DFT results

| Crystal | Case | Functional | Remark | Result |
|---|---|---|---|---|
| 7 atomic planes of B1 TaN(111), N-terminated, between CsCl-type NiAl(110) electrodes | bottom layer first, near-coincidence cell with 8, 11 and 8 surface unit cells, strain no more than 2.4%, twist angles between neighbouring crystals' close-packed directions θ<sub>1</sub> = 8°, θ<sub>2</sub> = 8° | r2SCAN meta-GGA | an idealized interface; a lower structure may exist | net Q<sub>Bader</sub>/A of the bottom NiAl 6.3 e/nm²; Q<sub>Bader</sub>/A of the TaN -12.4 e/nm²; net Bader charge per area of the upper NiAl 6.1 e/nm² |
| CsCl-type NiAl(110) / CsCl-type RuAl(110) junction | bottom-to-top order, ≤2.1% strain, close-packed directions aligned | r2SCAN meta-GGA | an idealized interface | net Q<sub>Bader</sub>/A of the bottom NiAl 4.1 e/nm²; net Bader charge per area of the upper RuAl -4.1 e/nm² |
| CsCl-type NiAl(110) / Al-terminated θ-CuAl2(110) junction | from bottom to top, 7:4 cell coincidence, strain no more than 2.6%, close-packed rows aligned | r2SCAN meta-GGA | an idealized interface; a lower structure may exist | net Q<sub>Bader</sub>/A of the bottom NiAl -0.6 e/nm²; net Bader charge per area of the upper CuAl<sub>2</sub> 0.6 e/nm² |
| CsCl-type NiAl(110) / C11b MoSi2(110) junction | stack order bottom → top, 8:5 coincidence-lattice match, strained by at most 1.7%, twist angle 24° between consecutive crystals' close-packed rows | r2SCAN meta-GGA | an idealized interface | net Q<sub>Bader</sub>/A of the bottom NiAl 1.3 e/nm²; net Bader charge per area of the upper MoSi<sub>2</sub> -1.3 e/nm² |
| CsCl-type NiAl(110) / one sheet of h-BN / CsCl-type NiAl(110) junction | from the bottom layer upward, supercells of 9:20:9 surface cells, maximum applied strain 1.6%, layer-to-layer rotations of 14° then 14° in the close-packed rows, zigzag rows for the sheet | r2SCAN+rVV10 | an idealized interface; a lower structure may exist | net Q<sub>Bader</sub>/A of the bottom NiAl 0.1 e/nm²; net Bader charge per area of the h-BN -0.3 e/nm²; net Bader charge per area of the upper NiAl 0.1 e/nm² |